First-principles data

Task: estimate the HSE result for a (11-20) slab of RaCd2As2 (radium cadmium arsenide) (P-3m1) (6.8-Å-thick slab).
Answer: CBM depth below vacuum 3.24 eV